Relaxed structures from a DFT study of one Se atom on free-standing graphene with a trivacancy

They can include metastable forms, forms that only their symmetry keeps from distorting, and reference structures, such as a clean host or a free molecule. Many lattices were held, and may come from another functional. Learned potentials proposed many of the starting structures, and made any amorphous part.

A sheet (69 C and 1 Se atoms), relaxed in r2SCAN+rVV10:
70
Lattice="14.7365 0 0 -7.3683 12.7622 0 0 0 14" pbc="T T F"
C 8.588 6.558 6.439
C 8.627 7.984 6.442
C 6.099 3.673 6.53
C 8.551 3.708 6.525
C -2.49 4.421 6.549
C 4.864 4.359 6.547
C 7.327 4.409 6.495
C 9.782 4.431 6.498
C -2.459 5.827 6.514
C 4.906 5.808 6.545
C 7.355 5.841 6.464
C 9.809 5.846 6.454
C -3.684 6.539 6.471
C 6.144 6.562 6.501
C -3.654 7.952 6.48
C 6.192 8.015 6.521
C -2.403 8.621 6.529
C -4.873 8.676 6.471
C 7.447 8.748 6.476
C -4.829 10.093 6.519
C -3.578 10.715 6.542
C 4.894 0.097 6.588
C 7.358 0.138 6.646
C 2.323 1.319 6.603
C 4.856 1.506 6.576
C 7.323 1.559 6.604
C 3.582 2.133 6.585
C 6.086 2.25 6.563
C 8.539 2.289 6.607
C 1.185 3.596 6.641
C 3.625 3.596 6.585
C -1.269 3.711 6.606
C 11 3.734 6.556
C 2.42 4.329 6.61
C -0.013 4.361 6.606
C 0.016 5.79 6.586
C 2.46 5.776 6.608
C -1.205 6.505 6.55
C 1.248 6.502 6.614
C 3.692 6.52 6.594
C -1.182 7.919 6.565
C 1.27 7.932 6.646
C 3.726 7.962 6.637
C 0.046 8.634 6.628
C 4.962 8.71 6.62
C -2.378 10.027 6.553
C 7.532 10.231 6.557
C -1.17 10.757 6.609
C -5.918 10.984 6.552
C -3.681 12.109 6.573
C -1.223 12.171 6.614
C -5.008 12.598 6.567
C -0.155 1.551 6.74
C 9.765 1.593 6.711
C 1.126 2.125 6.673
C -1.314 2.309 6.74
C 10.965 2.334 6.694
C 2.5 8.661 6.692
C 0.055 10.057 6.658
C 1.269 10.783 6.737
C 1.227 12.203 6.724
C 9.804 0.176 6.796
C 2.513 10.088 6.778
C 4.994 10.15 6.759
C 6.277 10.804 6.783
C 12.167 1.655 6.871
C 3.734 10.819 6.876
C 3.676 12.245 6.958
C 12.172 0.297 7.109
Se 6.547 12.528 7.561

A sheet (69 C and 1 Se atoms, net moment 2 μB), relaxed in r2SCAN+rVV10:
70
Lattice="14.7365 0 0 -7.3683 12.7622 0 0 0 14" pbc="T T F"
C 4.906 0.113 5.974
C 7.367 0.122 5.951
C 9.828 0.112 5.973
C 4.898 1.524 5.975
C 7.367 1.546 5.954
C 9.836 1.523 5.974
C 3.638 2.17 6.021
C 11.096 2.169 6.021
C 6.133 2.254 5.962
C 8.601 2.254 5.962
C 3.669 3.623 6.02
C 11.065 3.623 6.02
C 6.14 3.68 5.975
C 8.594 3.68 5.975
C -2.459 4.348 6.03
C 2.456 4.348 6.03
C 4.904 4.377 5.994
C 7.367 4.408 5.976
C 9.83 4.377 5.994
C -2.467 5.779 6.006
C -0.002 5.755 6.046
C 2.464 5.78 6.005
C 4.924 5.824 5.991
C 9.81 5.824 5.992
C 7.367 5.851 5.985
C -3.695 6.52 5.992
C -1.231 6.475 6.012
C 1.228 6.475 6.012
C 3.692 6.52 5.991
C 6.153 6.583 5.987
C 8.581 6.583 5.988
C -1.229 7.896 5.985
C 1.226 7.896 5.984
C -3.7 7.951 5.985
C 3.697 7.951 5.983
C 6.167 8.053 5.99
C 8.566 8.053 5.991
C -2.452 8.616 5.975
C -0.002 8.609 5.976
C 2.449 8.616 5.973
C -4.926 8.711 5.988
C 4.923 8.711 5.986
C 7.366 8.867 5.993
C -2.436 10.032 5.965
C -0.002 10.035 5.96
C 2.433 10.032 5.962
C -4.91 10.143 5.991
C 4.906 10.143 5.989
C 7.366 10.475 6.004
C -3.633 10.741 5.974
C -1.216 10.75 5.958
C 1.213 10.75 5.957
C 3.629 10.741 5.971
C -5.993 11.077 6.01
C 5.989 11.078 6.008
C -3.687 12.146 5.989
C 3.684 12.146 5.986
C -1.228 12.169 5.957
C 1.225 12.169 5.955
C -4.987 12.671 6.045
C 4.985 12.669 6.043
C 2.383 1.388 6.118
C 12.351 1.386 6.118
C -1.235 3.619 6.123
C 1.232 3.62 6.122
C -0.001 4.335 6.123
C -1.225 2.198 6.296
C 1.222 2.199 6.296
C -0.001 1.596 6.72
Se 0.002 0.332 8.049
